Computed values

HfAuSi2 (#129) | rev-vdW-DF2 | calculated E_gap: 0.00 eV
Y2ScGaN4 (#47) | r2SCAN meta-GGA | hole conductivity effective mass (directional harmonic mean): 0.365 m_e
ScLuO3 (R-3c) | GGA-PBEsol | volume per atom: 13.2 A^3/atom
Pb3Hg2S4Se (#119), on the lattice of Cd3Hg2S4Se | HSE06 hybrid DFT | ⟨dNN⟩: 2.549 Å | mean distance between the lead site and the 4 closest atoms: 2.657 Å